At the GGA-PBEsol level, In9GaSnPb (Pmm2) shows an average distance from Pb to its 12 nearest neighbors of 3.374 angstrom.